First-principles data

We ran harmonic transition-state theory on optB88-vdW//rev-vdW-DF2 on the formation of N(CH3)2* and SiI2* from SiI2N(CH3)2* on (10-11)-oriented hexagonal MoSi2 with a terminating Si layer (remark: the same calculation in rev-vdW-DF2 missed its lab check on barriers; the surface itself rearranges; the barrier may be too low, as DFT didn't follow the whole path) and found that its 300 °C reverse rate constant per site at unit coverages, log10(k/s⁻¹) is 6.5.